| formula | system | theory | Hf–O separation at the saddle point for the bond that forms [Å] | Cl–Si separation at the saddle point for the bond that forms [Å] | dTS(Hf–Cl) of the bond cleaved in the reaction [Å] | dTS(O–Si) of the bond cleaved in the reaction [Å] | lower bound for the imaginary normal-mode frequency of the first-order saddle point [cm⁻¹] |
|---|---|---|---|---|---|---|---|
| OCH₃-covered SiO₂(101) in the α-cristobalite phase with an areal density of 4.9 OCH₃/nm² | reaction HfCl4 → HfCl3* + Cl* (opening one of the surface's Si-O bonds), surface cell area 1.63 nm² | r2SCAN+rVV10 | 2.05 | 2.07 | 4.25 | 2.29 | 128 |